fluorinated (-111)-oriented slab of monoclinic ZrO2 with 18.0 × 10¹⁴ fluorine atoms per cm², reaction Zr(C2H5)2* + F* + C2H6(g) → Zr(C2H5)3* + HF(g) at a top Zr atom (originally bonded to 6 F; already out on the surface, 6.4 Å from its lattice site), 1.33 nm² supercell with the surface rebuilt by RPBE//r2SCAN+rVV10 (remark: not checked against measurements; the last uptake includes an O atom's return to its site; the surface has many rebuilt forms, and lower ones may exist; the surface is metastable, as it has a lower form) => reaction energy of the ligand's uptake 2.07 eV
Ru(0001), with a quarter layer of O in hcp hollows (2×2), band of the antisymmetric deformation of CH3 bonded to Pt (4 modes per cell) at the reacting site after the step Pt(MeCp)Me3 → Pt(MeCp)Me2* + Me*, 1.0 nm² cell by rev-vdW-DF2 (remark: not checked against measurements; the product may have lower forms) => infrared intensity (per cell, field normal to the surface) 2.4 km/mol
a-Ga2O3, O atom (neighbours Ga at 1.78 Å (which has 4 O), Ga at 1.81 Å (4 O); 3.04 Å from the defect) at an O vacancy with one H 2.5 Å away (charge -1; as H on metal; the missing O was bonded to 3 Ga; the metals nearest to the vacant site are Ga at 1.1 Å, Ga at 1.6 Å, Ga at 2.5 Å, Ga at 3.1 Å and Ga at 3.4 Å) by r2SCAN (remark: not checked against measurements; a learned potential made the glass; metals trap two of the electrons; without the cell's charged background, about 0.2 eV higher per unit of positive charge; with the core hole its sign may differ) => initial-state O 1s binding-energy shift (relative to its element's mean in the defect-free film) -0.77 eV, initial-state O 1s binding-energy shift (relative to the same atom without the defect) -0.80 eV
melt-quenched amorphous InGaZnO4 (quench rate 270 K/ps), O atom (of a hydroxyl; neighbours Zn at 2.04 Å (which has 6 O), Zn at 2.06 Å (4 O), In at 2.24 Å (6 O); H at 0.975 Å; 0.98 Å from the defect) at interstitial H (charge +1; as a hydroxyl; nearest metals Zn at 2.4 Å, Zn at 2.5 Å, Ga at 2.6 Å, In at 2.8 Å and Zn at 2.8 Å), smeared by 1 eV, energy axis anchored to the peak position measured for ZnO by r2SCAN with half a core hole (remark: such values missed their lab check; a learned potential made the glass; includes a lasting rearrangement of the glass) => onset of the O K-edge absorption (where the cross-section reaches 0.25 Mb) 534.14 eV, centroid of the O K-edge absorption (over 528 to 548 eV) 540.06 eV, peak energy of the O K-edge absorption (1st of 3 peaks) 538.1 eV, peak energy of the O K-edge absorption (2nd of 3 peaks) 539.6 eV, peak energy of the O K-edge absorption (3rd of 3 peaks) 543.0 eV
substitutional Ta on Sc sites at the Σ5 (310)[001] STGB in L1₂ Al3Sc, 0.95 solute atoms/nm² by LAK + Landauer transport (remark: the same calculation in r2SCAN missed its lab check on pure metals' clean boundaries; may not be converged) => specific resistance added to the clean boundary's 0 fΩ m², specific resistance 1.81 fΩ m², mean electron reflection probability 51.1 %, Landauer conductance per area 0.2826 ×10¹⁵ S/m²
clean rutile SnO2(110) slab, ordered monolayer of the thiol C11H25NS (R-SH → RS* + H*, R = 11-aminoundecyl, H* on a surface anion), packing density 2.33 molecules/nm², 1 per supercell by rev-vdW-DF2 (remark: this kind of calculation missed its lab check; sensitive to the slab's thickness) => monolayer thickness (from the uncoated surface's top atom to the molecules', not counting H) 7.1 Å
CH3C on η2-CuAl(001) with mixed Al/Cu termination (cell axes ordered b < c < a) by r2SCAN+rVV10//rev-vdW-DF2 (remark: the same calculation in rev-vdW-DF2 missed its lab check) => formation energy (against CH4(g) and H2(g)) 2.36 eV
gaseous PdCp2, name: bis(cyclopentadienyl)palladium by binary-encounter-Bethe (BEB) theory on G0W0 levels//ωB97X-D3(BJ) (remark: not checked against measurements; a ground state's spin is unsure) => total electron-impact ionization cross section at 50 eV 30.9 Å², total electron-impact ionization cross section at 70 eV 32.2 Å², total electron-impact ionization cross section at 100 eV 31.2 Å², total electron-impact ionization cross section at 200 eV 24.7 Å², total electron-impact ionization cross section at 500 eV 14.5 Å², total electron-impact ionization cross section at 1000 eV 8.82 Å²
β-Si3N4(0001) surface terminated with 6.0 NH2 and 6.0 NH per nm², band of the rock of CH3 bonded to Si (mixed with the Si-N stretch of NH2 bonded to Si; the highest in wavenumber of 3 such; 3 modes per cell) at the reacting site after the step N-H* + SiMe3Cl → N-SiMe3* + HCl, A_cell = 1.5 nm² by r2SCAN+rVV10 (remark: not checked against measurements; the product may have lower forms) => infrared intensity (per cell, field normal to the surface) 42 km/mol
surface reaction SiH2Cl2_ad → SiH2Cl_ad + Cl_ad on Si-terminated TaSi2(10-12) in the presence of 17.7 coadsorbed Ta per nm², lateral cell area: 1.53 nm² by harmonic transition-state theory on r2SCAN+rVV10//rev-vdW-DF2 (remark: the same calculation in rev-vdW-DF2 missed its lab check on clean surfaces' barriers; the layer has a lower arrangement that the search missed; the surface itself rearranges; further bonds break past the saddle) => log10 of the reaction probability per collision from the gas (300 °C) 0.0
iPrOH adsorbed on amorphous HfO2 with 6.7 F per nm², intact molecule, surface coverage 0.84 nm^-2 by r2SCAN+rVV10 (remark: one small patch, and a learned potential made the glass; the surface is metastable, as it has a lower form; a bond of the surface opens) => shortest bond from adsorbate O to surface Hf 2.19 Å, shortest hydrogen bond (O-H···F, from the adsorbate's H to the acceptor) 1.67 Å, largest change in C-O bond length on adsorption 0.033 Å, largest change in O-H bond length on adsorption 0.021 Å, largest change in C-H bond length on adsorption -0.010 Å
α-aluminum oxide (R-3c), aluminum-site cobalt, spin magnetic moments of 1 and 0 μB in charge states +1 and 0, respectively by HSE06 (remark: such values missed their lab check) => relaxation energy (charge +1, from the geometry of charge 0) 0.88 eV, Huang Rhys factor (charge +1, from the geometry of charge 0) 9.7, effective phonon energy (charge +1, along the +1/0 configuration coordinate) 81 meV, relaxation energy (charge 0, from the geometry of charge +1) 0.92 eV, Huang Rhys factor (charge 0, from the geometry of charge +1) 9.9, effective phonon energy (charge 0, along the +1/0 configuration coordinate) 84 meV